Computed values

wurtzite-type GaN with magnesium substituted on 4.17% and titanium on 4.17% of the cation sites, zero external stress, random alloy modelled by one Ga44Mg2Ti2N48 SQS | r2SCAN+rVV10 | theoretical density: 5.895 g cm⁻³ | ω_eff,⊥ of the polar phonons (⊥ c): 552 cm⁻¹ | effective frequency of polar phonons polarised along c: 526 cm⁻¹
N/Ti-terminated TiN(100) with adsorbed Ti(NH3)Br | RPBE//rev-vdW-DF2 (remark: the same calculation in rev-vdW-DF2 missed its lab check) | formation energy referenced to solid Ti and gas-phase HBr, NH3 and H2: -0.96 eV
gas-phase dissociation GaMeI → GaI + CH3 | B2GP-PLYP-D3(BJ)//ωB97X-D3(BJ) (remark: not checked against measurements) | bond cleavage energy at 0 K: 0.90 eV
amorphous phase of In-Ga-Zn-O with 1:1:4 cation stoichiometry, O atom (bonded to 1 In and 3 Zn; 3.02 Å from the defect) at an O vacancy holding one H (charge +1; as H on metal; the missing O was bonded to 4 Zn; nearest metals Zn at 2.1 Å, Zn at 2.3 Å, Zn at 2.4 Å, Zn at 2.6 Å and Zn at 3.3 Å) | r²SCAN (remark: not checked against measurements; a learned potential made the glass; includes a lasting rearrangement of the glass; without the cell's charged background, about 0.2 eV higher per unit of positive charge; with the core hole its sign may differ) | initial-state contribution to the O 1s binding energy shift from the average over O atoms in the defect-free film: 0.17 eV | initial-state O 1s core-level binding energy shift relative to the same atom in the defect-free structure: 0.32 eV
amorphous Al2O3 with 7.2 OH per nm², reaction CF3C2H4SH → C3H4F3S* + H* (by S-H scission), 1.11 nm² cell, gas at 10 Pa | transition-state theory on ωB97M-V//r2SCAN+rVV10 (remark: r2SCAN+rVV10 missed its lab check on sticking probabilities; a lower path may exist; one patch of a glass that a learned potential made; the product can fall back, so it assumes a further step that takes 1 s; the slab has a lower form; with estimated vibrations) | log10(r_net / s⁻¹) per site at 150 °C, competing reactions neglected: -8.9 | log10(r_net / s⁻¹) per site at 250 °C, competing reactions neglected: -10.1 | log10(r_net / s⁻¹) per site at 350 °C, competing reactions neglected: -10.9 | log10(r_net / s⁻¹) per site at 450 °C, competing reactions neglected: -11.4
4H-silicon carbide [P6_3mc], phosphorus–vacancy complex (P(Si)–V(Si)), 4H polytype, charge -3, on the Si site with 4 C at 1.88 to 1.89 Å and the Si site with 4 C at 1.89 to 1.90 Å, atom: C with 3 Si at 1.77 Å, 2.1 Å from the defect | PBEsol ΔSCF on r2SCAN geometries (remark: such values missed their lab check) | C 1s binding energy shift with respect to the corresponding site in the pristine bulk: -2.89 eV | ΔEB(C 1s) relative to the perfect-crystal C site average: -2.92 eV
H-terminated Si(110) (one H per surface Si atom), etch step (*Si)(*SiH)SiF2 + HF(g) + NH3(g) → (*Si)SiF3 + *SiH2 + NH3(g) (HF breaking the Si-Si chain bond, with NH3 as the proton's relay; once the site has reacted with 1 HF), 1.25 nm² slab model | HSE06-D3(BJ)//r2SCAN+rVV10 with a ωB97M-V cluster correction (remark: r2SCAN+rVV10 missed its lab check on barriers) | activation barrier (from an intermediate): 0.82 eV | transition-state energy relative to the separated reactants: 0.03 eV | reverse barrier from the adsorbed products: 1.23 eV | overall activation energy (maximum energy rise from any state to any later state, desorption included): 0.90 eV
HfO2/SiO2 on Si(001) (model 2), Si atom (bonded to 3 Si at 2.37 to 2.42 Å; 0.0 Å from the defect's centre; 0.3 Å into the Si from the Si/SiO2 interface at the channel's lower face) at a Si dangling bond (backed by three Si) (charge -1; 0.3 Å into the Si from the Si/SiO2 interface at the channel's lower face) in a stack | r2SCAN ΔSCF on HSE06 geometries (remark: atoms' shifts narrowly missed their lab check; one small model of the interface; the frozen core made Si's shifts 12% too large in test molecules) | Si 2p core-level shift (CLS) referenced to the same atom in the defect-free cell: -1.49 eV
amorphous TiO2 surface with an OH density of 4.1 nm⁻², reaction O-H* + Hf(MeCp)2Me2 → O-Hf(MeCp)Me2* + MeCpH (Hf(MeCp)2Me2 = dimethylbis(methylcyclopentadienyl)hafnium), 1.46 nm² slab cell, gas phase at 10 Pa | transition-state theory on HSE06-D3(BJ)//r2SCAN+rVV10 (remark: r2SCAN+rVV10 missed its lab check on sticking probabilities; an upper limit; one patch of a glass that a learned potential made; with estimated vibrations) | log10 of the surface reaction rate constant relative to the adsorbed state, k in s⁻¹, T = 250 °C: 1.3
an isolated pair of neutral Be and Cs atoms, lowest electronic state found, relative to the separate atoms | scalar-relativistic Hartree-Fock (remark: not checked against measurements) | interaction potential at an internuclear distance of 2.6 Å: 1.204 eV | interaction potential at an internuclear distance of 2.8 Å: 0.808 eV | interaction potential at an internuclear distance of 3 Å: 0.586 eV | interaction potential at an internuclear distance of 3.25 Å: 0.327 eV
titanium monosilicide(111) slab [Pnma], outer planes as cut: Ti/Si/Ti/Si at depths of 0.0/0.3/0.4/1.0 Å, axes: 6.5 × 3.6 × 5.0 Å | rev-vdW-DF2 (remark: not checked against measurements) | surface energy γ: 2.5 J/m2
[In(H3SiO4)(OH)(H2O)4]⁺(aq), octahedral, singlet, ligand bound by 1 O, protonated at O ×3; ligand, in any protonation state: silicate | ωB97M-V/SMD//B3LYP-D4 with no outer waters | In IAO atomic charge: 1.62 e | H3SiO4 ligand charge (IAO): -0.56 e | average H2O ligand charge (IAO): 0.14 e | net IAO charge on coordinated hydroxide: -0.61 e | most positive H atomic charge (IAO): 0.438 e